Simulation summary

Within full matrix elements in PBEsol, on HSE06's bands, orthorhombic ZnBeSe₂ in No. 26 (carriers: holes) is found to have a hole mobility calculated with full matrix elements of 110 cm2/V·s.